F substituting for O adjacent to P substituting for Si in zircon (ZrSiO4) (charge +1, spin 1/2, about Cs symmetry, nucleus: P with 3 O at 1.54 Å, part of the defect and with the most spin) was studied in HSE06 hybrid DFT (remark: this charge is never the stable one), where its spin-up minus spin-down electron count in the atom's Voronoi cell equals 0.498 electrons, its local s-channel spin population (PAW-sphere projection) equals 0.112 electrons, its atomic p spin population ρ_p (PAW sphere) equals 0.224 electrons and its atomic d spin population ρ_d (PAW sphere) equals 0.048 electrons.
Au substituting for Ga in GaP (gallium phosphide) (charge +1, spin 3/2, about Td symmetry, nucleus: P with 4 Ga at 2.36 Å, 9.74 Å from the atom with the most spin, mean of 12 alike) was studied in r²SCAN on HSE06 geometries (remark: the ground state is unsure), where its spin-up minus spin-down electron count in the atom's Voronoi cell equals 0.012 electrons.
Interstitial O adjacent to interstitial O in C-type yttrium oxide (charge -1, spin 1/2, about C1 symmetry, nucleus: Y with 7 O at 2.23 to 2.37 Å, 2.26 Å from the atom with the most spin) was studied in DD-PBE0 on HSE06 geometries (remark: this charge is never the stable one), where its spin-up minus spin-down electron count in the atom's Voronoi cell equals -0.009 electrons.
Mg substituting for Si adjacent to P substituting for Si in 4H-silicon carbide (P6_3mc) (4H polytype, charge +1, spin 1, on the quasi-cubic site of Si and the quasi-cubic site of Si, about C1 symmetry, nucleus: P with 4 C at 1.75 to 1.83 Å, part of the defect, 3.79 Å from the atom with the most spin) was studied in PBEsol on HSE06 geometries, where its spin-up minus spin-down electron count in the atom's Voronoi cell equals 0.003 electrons.
Within DD-PBE0 on HSE06 geometries, Ir on Hf's site in monoclinic HfO2 (P21/c) (charge -2, spin 1/2, about C1 symmetry, nucleus: Ir with 4 O at 1.93 to 2.08 Å and 1 Hf at 2.85 Å, part of the defect and with the most spin) (remark: this charge is never the stable one) is found to have a spin-up minus spin-down electron count in the atom's Voronoi cell of 0.822 electrons.
A Mo substitutional in diamond (carbon) (charge +1, spin 1/2, about C2v symmetry, nucleus: C with 4 C at 1.50 to 1.56 Å, 2.57 Å from the atom with the most spin, mean of 4 alike) was studied in r²SCAN on HSE06 geometries, where its spin-up minus spin-down electron count in the atom's Voronoi cell equals 0.019 electrons.
Ni substituting for Al in α-alumina (charge 0, spin 1/2, about C1 symmetry, nucleus: Ni with 6 O at 1.87 to 2.01 Å, part of the defect and with the most spin) was studied in r²SCAN on HSE06 geometries, where its spin-up minus spin-down electron count in the atom's Voronoi cell equals 0.853 electrons.
Co substituting for La in hexagonal lanthanum oxide (charge -1, spin 3/2, about C3v symmetry, nucleus: La with 7 O at 2.33 to 2.81 Å, 3.3 Å from the atom with the most spin, mean of 3 alike) was studied in r²SCAN on HSE06 geometries, where its spin-up minus spin-down electron count in the atom's Voronoi cell equals 0.000 electrons.